## CuSbF6 (copper(I) hexafluoroantimonate) in Fm-3m, neutral F vacancy defect, 32-atom cell, μ_i = μ_i(pure element)
SevenNet-l3i5 (machine-learned potential) results
formation energy E_f: 2.59 eV

## MnFeCoNi in I-4m2
MACE-MPA-0 (machine-learned potential) results
arithmetic mean of the Voigt and Reuss shear moduli: 75.56 GPa
isotropic Young's modulus in the Voigt–Reuss–Hill (VRH) scheme: 189.4 GPa
elastic stiffness c11: 175.7 GPa
elastic stiffness c12: 70.25 GPa
elastic stiffness c13: 123.2 GPa
elastic stiffness c33: 211.1 GPa
experiment: MnFeCoNi (Fm-3m): shear modulus 77 GPa (polycrystal)

## Sr4Mg3Zn2, (110)-oriented film, ca. 8 Å thick, in the ordered crystal's own setting, outermost Zn sites occupied by Ga
PBEsol results
electronic DOS in a window of about ±0.2 eV centered on the Fermi energy: 1.067 states/eV per atom

## KSnF3 (potassium trifluorostannate(II)) in R-3, (10-11) face, film 10.7 angstroms in thickness
r²SCAN results
computed band gap: 4.13 eV